First-principles data

NaThON (R-3m, #166) by r2SCAN => shortest Th–N distance 2.34 Å, shortest Na–O distance 2.38 Å
Mg2CoIrP2 (Ibam, #72) by r2SCAN => shortest Co–P distance 2.28 Å, shortest Ir–P distance 2.44 Å, shortest Mg–P distance 2.60 Å
SrZr(PO4)2 (P-3m1, #164) by r2SCAN => shortest P–O distance 1.50 Å, shortest Zr–O distance 2.07 Å, shortest Sr–O distance 2.73 Å
TiCoPt6 (P4/mmm, #123) by r2SCAN => shortest Pt–Pt distance 2.75 Å, shortest Ti–Pt distance 2.75 Å, shortest Co–Pt distance 2.76 Å
K2Ca2USe6 (C2/m, #12) by r2SCAN+rVV10 => shortest U–Se distance 2.70 Å, shortest Ca–Se distance 2.93 Å, shortest K–Se distance 3.27 Å
LaZrPd2Sb2 (P-3m1, #164) by r2SCAN => shortest Pd–Sb distance 2.72 Å, shortest Zr–Pd distance 2.91 Å, shortest La–Sb distance 3.29 Å
TaNb6Ge (R-3m, #166) by r2SCAN => shortest Nb–Nb distance 2.80 Å, shortest Nb–Ge distance 2.82 Å, shortest Ta–Nb distance 2.82 Å
Y2Rh2Pd (P4/mbm, #127) by r2SCAN => shortest Rh–Rh distance 2.64 Å, shortest Y–Rh distance 2.73 Å, shortest Rh–Pd distance 2.80 Å
CsLi2SbI6 (R-3) by r2SCAN+rVV10 => shortest Li–I distance 2.97 Å, shortest Sb–I distance 3.02 Å, shortest Cs–I distance 3.81 Å
CaLaMnNbO6 (Pc, #7) by r2SCAN+U => shortest Nb–O distance 1.85 Å, shortest Mn–O distance 2.01 Å, shortest Ca–O distance 2.35 Å, shortest La–O distance 2.44 Å
RbNaWSe4 (P21/m, #11) by r2SCAN+rVV10 => shortest W–Se distance 2.30 Å, shortest Na–Se distance 2.98 Å, shortest Rb–Se distance 3.38 Å
MgFe2O4 (Imma, #74) by r2SCAN+U => shortest Fe–O distance 1.89 Å, shortest Mg–O distance 2.06 Å
CaPd2O4 (I41/a) by r2SCAN => shortest Pd–O distance 1.96 Å, shortest Ca–O distance 2.38 Å
Y2Pt3AuSi4 (P-4m2) by r2SCAN => shortest Pt–Si distance 2.37 Å, shortest Au–Si distance 2.51 Å, shortest Y–Si distance 3.18 Å
SrTa2O6 (P-31m, #162) by r2SCAN => shortest Ta–O distance 1.99 Å, shortest Sr–O distance 2.56 Å
LiHgPd2F8 (C2/m, #12) by r2SCAN => shortest Pd–F distance 1.96 Å, shortest Li–F distance 2.05 Å, shortest Hg–F distance 2.25 Å
TiNbGaC (P-6m2, #187) by r2SCAN => shortest Ti–C distance 2.10 Å, shortest Nb–C distance 2.20 Å, shortest Ti–Ga distance 2.81 Å, shortest Nb–Ga distance 2.83 Å
Na2UNp2S6 (C2/m, #12) by r2SCAN+rVV10 => shortest U–S distance 2.73 Å, shortest Np–S distance 2.79 Å, shortest Na–S distance 2.91 Å
Sc4MgZn3 (P4/mmm) by r2SCAN => shortest Sc–Zn distance 2.86 Å, shortest Sc–Mg distance 3.17 Å
LaInSnGe (Pmmm, #47) by r2SCAN => shortest In–Sn distance 3.22 Å, shortest La–Ge distance 3.22 Å
LaPtZn (Pnma, #62) by r2SCAN => shortest Pt–Zn distance 2.70 Å, shortest La–Pt distance 2.99 Å
RbNaNpF6 (P-31c, #163) by r2SCAN => shortest Np–F distance 2.17 Å, shortest Na–F distance 2.31 Å, shortest Rb–F distance 2.83 Å
Ba3Lu2Zn5O11 (F-43m, #216) by r2SCAN => shortest Zn–O distance 1.93 Å, shortest Lu–O distance 2.20 Å, shortest Ba–O distance 2.77 Å
W2Mn3Fe (R-3m, #166) by r2SCAN => shortest Mn–Fe distance 2.38 Å, shortest W–Mn distance 2.79 Å
Sc5MgBi3 (P63/mcm) by r2SCAN => shortest Sc–Mg distance 2.97 Å, shortest Sc–Bi distance 3.03 Å, shortest Sc–Sc distance 3.07 Å
MgAg3Zn (C2/c, #15) by r2SCAN => shortest Ag–Zn distance 2.77 Å, shortest Mg–Ag distance 2.80 Å
Rh4ZnGa3 (Pmmm, #47) by r2SCAN => shortest Rh–Ga distance 2.55 Å, shortest Rh–Zn distance 2.59 Å
Na2BaPuCl8 (P2/m, #10) by r2SCAN+U => shortest Pu–Cl distance 2.60 Å, shortest Na–Cl distance 2.73 Å, shortest Ba–Cl distance 2.95 Å
Sc2Mo2C3 (C2/m, #12) by r2SCAN => shortest Mo–C distance 2.04 Å, shortest Sc–C distance 2.29 Å
C9H8N2O7 (Fdd2, #43) by r2SCAN+rVV10 => shortest C–H distance 1.09 Å, shortest C–O distance 1.19 Å, shortest O–N distance 1.38 Å
Sc2RuAg2 (I4/mmm, #139) by r2SCAN => shortest Sc–Ru distance 2.79 Å, shortest Ag–Ag distance 2.83 Å
Sc5Mg2Ni2Cu (P4/mbm, #127) by r2SCAN => shortest Sc–Ni distance 2.56 Å, shortest Sc–Cu distance 2.83 Å, shortest Mg–Ni distance 2.98 Å